First-principles data

| Compound | Space group | Case | Functional | Remark | Result |
|---|---|---|---|---|---|
| TlHBr2 | I4/mcm | - | MACE-MPA-0 (machine-learned potential) | - | arithmetic mean of the Voigt and Reuss shear moduli 6.07 GPa; polycrystalline Young's modulus (Hill) 16.09 GPa; elastic constant C11 24.47 GPa; elastic constant C12 17.72 GPa; elastic constant C13 10.48 GPa; elastic constant C33 17.57 GPa |
| Zn4S2SeTe | P3m1 | [0001] axis strained uniaxially by -1% | GGA-PBEsol | - | electron effective mass 0.13 m_e |
| Y2Si2S7 | C2/m | - | MACE-MPA-0 (machine-learned potential) | - | arithmetic mean of the Voigt and Reuss shear moduli 21.97 GPa; polycrystalline Young's modulus (Hill) 57.99 GPa; VRH Poisson's ratio 0.320; longitudinal sound speed in the polycrystalline material 5.456 km/s; S-wave velocity of the polycrystalline material 2.808 km/s; Debye characteristic temperature from elastic data 320.9 K |
| BaPdPb3 | I4mm | - | DFT-LDA | - | cell volume per atom 28.2 Å^3/atom |
| CdCrRh4Ga2 | P4/mmm | - | r²SCAN | - | net magnetic moment μ 0.00 μ_B/atom |
| V2S3Se | P3m1 | - | r2SCAN+rVV10 | - | net magnetic moment μ 0.32 μ_B/atom |
| Te | P3121 | [0001] axis strained uniaxially by -1.2% | GGA-PBEsol | doubtful: it relaxed to a cell whose proportions differ from the given one's by over 8% | E_strain 0.797 meV per atom; uniaxial stress σ (positive in tension) -0.656 GPa |
| Ti2Cr6C4AsP3 | Cm | - | HSE | - | calculated Eg 0.00 eV |
| Fe3InCd2 | P4/mmm | - | DFT-LDA | - | elastic constant C13 109.3 GPa; elastic constant C33 161.5 GPa; elastic constant C44 78.89 GPa; largest local spin magnetic moment μ_spin 2.457 μB; magnetocrystalline anisotropy K per atom (K > 0 for an easy axis) -0.049 meV per atom; magnetocrystalline anisotropy energy density (positive for an easy axis) -0.530 MJ/m³ |
| TaNbV2S6 | R3 | - | r²SCAN | doubtful: it includes the strain energy of another functional's geometry | ΔEf -1.09 eV/atom |
| Al5Ag | Pmma | - | r²SCAN | - | volumetric mass density 4.098 g/cm3; avg. NN distance rNN 2.726 Å; cell parameter a 8.900 Å; lattice constant b 2.858 Å; lattice constant c 7.734 Å; Ag-site bond length averaged over the 11 nearest neighbours 2.789 Å |
| Li6AsSb | P-6m2 | - | GGA-PBEsol | - | lowest zone-centre optic mode frequency (negative when imaginary) 67.86 cm-1 |